Compound & Space group & Case & Functional & Result \\
\hline
Cd1 S1 Te2 Zn2 & Cm & - & Stillinger-Weber (force field) & volume per atom 27.2 Å³/atom \\
In1 La5 Te4 & I4/m & In$_{i}^{0}$, 30-atom cell & PBEsol & near-Fermi-level density of states (DOS, window half-width ≈ 0.4 eV) 0.589 states/eV per atom \\
cubic perovskite KFeF$_{3}$ & - & Sr$_{K}$, 1 in 8 & PBEsol & ΔE$_{sub}$ -0.88 eV \\
Ag2 Hg1 S2 Se2 Sn1 & P1 & - & r2SCAN & volume per atom 26.3 Å³/atom \\